Calculated properties

At the CCSD(T)//ωB97X-D3(BJ) level, the gas-phase dissociative electron attachment e⁻ + RhCl4 → RhCl3 + Cl⁻ (remark: not checked against measurements; a ground state's spin is unsure) shows a thermodynamic threshold energy at 0 K of -1.62 eV.
At the r2SCAN-D4//ωB97X-D3(BJ) level, dissociative electron attachment to gas-phase ZnCl(OH) yielding Cl⁻ and Zn(OH) (remark: not checked against measurements) shows a thermodynamic threshold energy at 0 K of 0.88 eV.
According to r2SCAN-D4//ωB97X-D3(BJ), the gas-phase ion-pair formation e⁻ + HfF4(PMe3) → HfF3(PMe3)⁺ + F⁻ + e⁻ (remark: not checked against measurements) has a thermodynamic threshold energy at 0 K of 8.93 eV.
According to r2SCAN-D4//ωB97X-D3(BJ), the gas-phase ion-pair formation e⁻ + HfCl2(OtBu) → HfCl(OtBu)⁺ + Cl⁻ + e⁻ (remark: not checked against measurements) has a thermodynamic threshold energy at 0 K of 8.26 eV.
According to PBE0-D3(BJ)//ωB97X-D3(BJ), the gas-phase dissociative ionization e⁻ + PGMEA → CH3OCH2C(CH3)OC(O)CH3 + H⁺ + 2 e⁻ (parent molecule: 1-methoxy-2-propyl acetate) has a thermodynamic threshold energy at 0 K of 17.60 eV.
According to PBE0-D3(BJ)//ωB97X-D3(BJ), electron-impact ion-pair formation from gas-phase CHClBrI giving CClBrI⁺ and H⁻ (remark: not checked against measurements) has a thermodynamic threshold energy at 0 K of 10.91 eV.
According to PBE0-D3(BJ)//ωB97X-D3(BJ), the gas-phase dissociative ionization e⁻ + LaCl2(OiPr) → LaCl(OiPr) + Cl⁺ + 2 e⁻ (remark: not checked against measurements) has a thermodynamic threshold energy at 0 K of 18.17 eV.
At the B2GP-PLYP-D3(BJ)//ωB97X-D3(BJ) level, the gas-phase dissociative ionization e⁻ + GeH2(OMe2) → GeH2 + Me2O⁺ + 2 e⁻ (remark: not checked against measurements) shows a thermodynamic threshold energy at 0 K of 10.56 eV.
According to r2SCAN-D4//ωB97X-D3(BJ), the gas-phase dissociative ionization e⁻ + SiCpCl → SiCp + Cl⁺ + 2 e⁻ (remark: not checked against measurements) has a thermodynamic threshold energy at 0 K of 17.49 eV.
At the PBE0-D3(BJ)//ωB97X-D3(BJ) level, the dissociative attachment of a free electron to Ge(O)H (gas phase, products GeH⁻ and O) (remark: not checked against measurements) shows a thermodynamic threshold energy at 0 K of 3.25 eV.
At the PBE0-D3(BJ)//ωB97X-D3(BJ) level, the gas-phase dissociative electron attachment e⁻ + GaMe(OSiH3) → GaMe + SiH3O⁻ (remark: not checked against measurements) shows a thermodynamic threshold energy at 0 K of 0.04 eV.
At the B2GP-PLYP-D3(BJ)//ωB97X-D3(BJ) level, the gas-phase dissociative electron attachment e⁻ + WO(NH2) → W(NH2)⁻ + O (remark: not checked against measurements) shows a thermodynamic threshold energy at 0 K of 7.08 eV.
At the B2GP-PLYP-D3(BJ)//ωB97X-D3(BJ) level, the gas-phase dissociative ionization e⁻ + BH2(tBu) → BH2 + tBu⁺ + 2 e⁻ (remark: not checked against measurements) shows a thermodynamic threshold energy at 0 K of 10.68 eV.
According to ωB97M-V//ωB97X-D3(BJ), the dissociative attachment of a free electron to SnH2(SiH3) (gas phase, products SnH(SiH3)⁻ and H) (remark: not checked against measurements) has a thermodynamic threshold energy at 0 K of 0.59 eV.
According to B2GP-PLYP-D3(BJ)//ωB97X-D3(BJ), the gas-phase dissociative ionization e⁻ + BuPO3H2 → CH3CHCH2CH2P(O)(OH)2 + H⁺ + 2 e⁻ (parent molecule: butylphosphonic acid) (remark: not checked against measurements) has a thermodynamic threshold energy at 0 K of 17.68 eV.
According to B2GP-PLYP-D3(BJ)//ωB97X-D3(BJ), the gas-phase dissociative electron attachment e⁻ + Zr(NEtMe)4 → Zr(NEtMe)3⁻ + NEtMe (remark: not checked against measurements) has a thermodynamic threshold energy at 0 K of 3.73 eV.
According to r2SCAN-D4//ωB97X-D3(BJ), the dissociative attachment of a free electron to IrS3 (gas phase, products IrS2⁻ and S) (remark: not checked against measurements) has a thermodynamic threshold energy at 0 K of 1.33 eV.
According to PBE0-D3(BJ)//ωB97X-D3(BJ), the gas-phase dissociative electron attachment e⁻ + AlH3(NMe3) → AlH2(NMe3)⁻ + H (remark: not checked against measurements) has a thermodynamic threshold energy at 0 K of 3.36 eV.
At the ωB97M-V//ωB97X-D3(BJ) level, the gas-phase dissociative electron attachment e⁻ + HfF(NMe2) → HfF + NMe2⁻ (remark: not checked against measurements) shows a thermodynamic threshold energy at 0 K of 3.36 eV.
According to r2SCAN-D4//ωB97X-D3(BJ), neutral loss of NF2 on electron ionization of gaseous CF3NF2 (products: CF3⁺ + NF2 + 2 e⁻) (parent molecule: pentafluoromethylamine) has a thermodynamic threshold energy at 0 K of 11.47 eV.
According to PBE0-D3(BJ)//ωB97X-D3(BJ), the production of SiH3O⁻ plus AlH by dissociative attachment of a free electron to vapor-phase AlH(OSiH3) (remark: not checked against measurements) has a thermodynamic threshold energy at 0 K of 1.22 eV.
At the ωB97M-V//ωB97X-D3(BJ) level, the gas-phase dissociative ionization e⁻ + Mo(dmae) → Mo + dmae⁺ (rearranged) + 2 e⁻ (dmae: 2-dimethylaminoethoxo) (remark: not checked against measurements) shows a thermodynamic threshold energy at 0 K of 8.14 eV.
According to B2GP-PLYP-D3(BJ)//ωB97X-D3(BJ), the gas-phase dissociative electron attachment e⁻ + OsO2F2 → OsO2F + F⁻ (remark: not checked against measurements) has a thermodynamic threshold energy at 0 K of 0.03 eV.
At the r2SCAN-D4//ωB97X-D3(BJ) level, the gas-phase dissociative ionization e⁻ + tBu-dad → (CH3)3CNCHCHN + tBu⁺ + 2 e⁻ (parent molecule: 1,4-di-tert-butyl-1,4-diazabutadiene) shows a thermodynamic threshold energy at 0 K of 9.57 eV.
At the r2SCAN-D4//ωB97X-D3(BJ) level, electron-impact ion-pair formation from gas-phase SnCl3(NH2) giving SnCl2(NH2)⁺ and Cl⁻ (remark: not checked against measurements) shows a thermodynamic threshold energy at 0 K of 8.06 eV.
According to r2SCAN-D4//ωB97X-D3(BJ), dissociative electron attachment to gas-phase SF3 yielding F⁻ and SF2 (remark: not checked against measurements) has a thermodynamic threshold energy at 0 K of -0.41 eV.
According to B2GP-PLYP-D3(BJ)//ωB97X-D3(BJ), the gas-phase dissociative ionization e⁻ + NHMe → CH2=NH + H⁺ + 2 e⁻ (parent molecule: methylaminyl radical) (remark: not checked against measurements) has a thermodynamic threshold energy at 0 K of 14.87 eV.
According to B2GP-PLYP-D3(BJ)//ωB97X-D3(BJ), dissociative electron attachment to gas-phase MoOCl(NH2) yielding Cl⁻ and MoO(NH2) (remark: not checked against measurements; a ground state's spin is unsure) has a thermodynamic threshold energy at 0 K of 0.95 eV.
According to ωB97M-V//ωB97X-D3(BJ), the gas-phase ion-pair formation e⁻ + Ru(EtCp)Me(CO) → Ru(EtCp)(CO)⁺ + CH3⁻ + e⁻ (remark: not checked against measurements) has a thermodynamic threshold energy at 0 K of 8.68 eV.
According to r2SCAN-D4//ωB97X-D3(BJ), the dissociative (e,2e) reaction of gas-phase BHCl2 leading to neutral BCl2 and the H⁺ ion (remark: not checked against measurements) has a thermodynamic threshold energy at 0 K of 17.82 eV.
According to r2SCAN-D4//ωB97X-D3(BJ), the gas-phase dissociative ionization e⁻ + EtC≡CEt → CH3CHCCCH2CH3⁺ + H + 2 e⁻ (parent molecule: 3-hexyne) has a thermodynamic threshold energy at 0 K of 10.51 eV.
According to ωB97M-V//ωB97X-D3(BJ), the gas-phase ion-pair formation e⁻ + Ir(allyl)(CO)3 → Ir(allyl)(CO)2⁻ + CO⁺ + e⁻ (remark: not checked against measurements) has a thermodynamic threshold energy at 0 K of 14.42 eV.